DFT results

At the DFT (r2SCAN) level, the fcc Cu Σ17(410)[001] STGB with a solute O atom (preferred interstitial site, areal solute density 1/0.79 nm⁻²) (remark: this method missed its lab check) shows a solute binding energy relative to an interstitial site in bulk Cu, negative if bound of -1.31 eV.